Calculated properties

Within DFT-r2SCAN, the (10-14) surface of Sr4Cd3Si5 (P-6m2) is found to have a surface energy of 0.78 J/m2.

TmLiSiO<sub>4</sub> (Pnma, #62) was studied in r2SCAN+rVV10 (remark: 4f moments left out), where its net moment equals 0.00 μB/atom.

Within r2SCAN+U, CaCr(PO4)2 (C2/m) is found to have an energy of formation of -2.64 eV/atom.

The (10-10) surface of Ti2Re (P-3m1) was studied in DFT-r2SCAN, where its surface energy equals 2.62 J/m2.

TaLiTeO<sub>6</sub> (P-31c, #163) (temperature: 300) was studied in DFT-r2SCAN, where its lattice thermal conductivity in its best direction at 300 K by the Boltzmann equation in r2SCAN equals 17.64 W/(m K), its mean lattice thermal conductivity with one isotope of each element at 300 K by the Boltzmann equation in r2SCAN equals 12.90 W/(m K), its share of the heat-carrying phonons' scattering that is by four-phonon collisions at 300 K by the Boltzmann equation in r2SCAN equals 3.4 %, its free path beyond which half of the heat is carried at 300 K by the Boltzmann equation in r2SCAN equals 55.6 nm, its lattice thermal conductivity along a at 300 K by the Boltzmann equation in r2SCAN equals 10.39 W/(m K) and its lattice thermal conductivity along b at 300 K by the Boltzmann equation in r2SCAN equals 10.39 W/(m K).

Within DFT-r2SCAN, half-Heusler TiCoSb (F-43m) is found to have a density of 7.57 g/cm³, an energy above competing phases of -280 meV/atom and a cohesive energy of 4.64 eV/atom.

Within isotropic Eliashberg theory in r2SCAN, Al<sub>4</sub>Hf<sub>3</sub>C<sub>6</sub> (R-3m, #166) is found to have a superconducting temperature by isotropic Eliashberg theory of 0.0 K.

Ir<sub>3</sub>Ti<sub>4</sub> (I4/mmm, #139) was studied in DFT-r2SCAN, where its bulk modulus equals 213 GPa.